First-principles data

Pb3Zn2Te5 (space group I-4m2); r²SCAN (remark: without LO-TO splitting); highest phonon wavenumber at q = 0 (without LO–TO splitting): 168 1/cm
PdCu4Sb (space group F-43m), +2.25% shear strain between [001] and [110]; r²SCAN (remark: without LO-TO splitting); highest phonon wavenumber at q = 0 (without LO–TO splitting): 327 1/cm